DFT results

Q: What does r2SCAN+U+rVV10 give for ZrGeO3 (R-3)?
A: The energy of formation is -2.6 eV/atom.

Q: What does r²SCAN give for Ag3Au2Sn (Fddd)?
A: The energy of formation is 0.0 eV/atom.

Task: estimate the r²SCAN result for Ir7Ni3 (C2/m).
Answer: energy of formation 0.1 eV/atom

Q: What does r²SCAN give for BeSr2Si2O7 (P-421m)?
A: The energy of formation is -3.2 eV/atom.

Task: estimate the r²SCAN result for Pt7NiCa8F48 (R-3).
Answer: energy of formation -2.6 eV/atom

Task: estimate the r2SCAN+rVV10 result for ZnAg2SiTe4 (I-42m).
Answer: energy of formation -0.2 eV/atom

Task: estimate the r2SCAN+rVV10 result for delta-CaTeO3.
Answer: energy of formation -2.1 eV/atom
In the lab, CaTeO3 (phase not stated) shows a formation enthalpy of -1123 kJ/mol.

Task: estimate the r²SCAN result for Ta31TiLi32O64 (P-6m2).
Answer: energy of formation -2.6 eV/atom

Task: estimate the r²SCAN result for Bi2P4O13 (C2/c).
Answer: energy of formation -2.2 eV/atom

Task: estimate the r²SCAN result for SnGaEu (P63/mmc).
Answer: energy of formation -0.7 eV/atom

Task: estimate the r²SCAN result for Sc15RuW16N48 (P1).
Answer: energy of formation -1.0 eV/atom

Q: What does r²SCAN give for Pt3Mg5 (P63/mcm)?
A: The energy of formation is -0.7 eV/atom.

Task: estimate the r²SCAN result for ThP2 (Pnma).
Answer: energy of formation -1.2 eV/atom

Task: estimate the r2SCAN+D4 result for BiSbTe3 (R3m).
Answer: energy of formation -0.2 eV/atom

Task: estimate the r²SCAN result for AlGaHf4C2 (P-6m2).
Answer: energy of formation -0.8 eV/atom

Task: estimate the HSE result for Ta3LiO8 (Cmmm).
Answer: energy of formation -2.9 eV/atom

Task: estimate the r²SCAN result for Ag2NO3Br (Pnma).
Answer: energy of formation -0.3 eV/atom

Q: What does r²SCAN give for Rh4Fe3Si (I4/mmm)?
A: The energy of formation is -0.4 eV/atom.

Task: estimate the r²SCAN result for WFeB (Pnma).
Answer: energy of formation -0.3 eV/atom

Q: What does r²SCAN give for Ag2SiSe3 (P21/c)?
A: The energy of formation is -0.3 eV/atom.

Q: What does r²SCAN give for InPtMg (Pnma)?
A: The energy of formation is -0.7 eV/atom.

Task: estimate the r2SCAN+rVV10 result for Cu11Th3 (Immm).
Answer: energy of formation -0.1 eV/atom

Task: estimate the r²SCAN result for HfNi4As2 (P42/mnm).
Answer: energy of formation -0.5 eV/atom

Task: estimate the r²SCAN result for CdMg (Pmma).
Answer: energy of formation -0.1 eV/atom
In experiments on it, the formation enthalpy is -16 kJ/mol for CdMg, or -0.085 eV/atom (B19).

Q: What does r²SCAN give for Hf2Y2N3 (R-3m)?
A: The energy of formation is -1.7 eV/atom.

Task: estimate the r²SCAN result for IrPd2Be3 (P4/mmm).
Answer: energy of formation -0.6 eV/atom

Task: estimate the r²SCAN result for MoWNb2 (Immm).
Answer: energy of formation -0.1 eV/atom

Task: estimate the r2SCAN+rVV10 result for Bi31Ca16SbO64 (Cm).
Answer: energy of formation -1.9 eV/atom

Q: What does GGA-PBEsol give for GaTe (I4/mmm)?
A: The energy of formation is -0.2 eV/atom.
Experimentally, GaTe (C2/m) has a formation enthalpy of -78 kJ/mol (298 K, calorimetry).

Q: What does HSE give for YAg4Ir3S8O32 (C2/m)?
A: The energy of formation is -1.2 eV/atom.

Q: What does r2SCAN+D4 give for VS2I2 (P-1)?
A: The energy of formation is -0.6 eV/atom.

Q: What does r²SCAN give for Ag40Au15Hg (P1)?
A: The energy of formation is 0.0 eV/atom.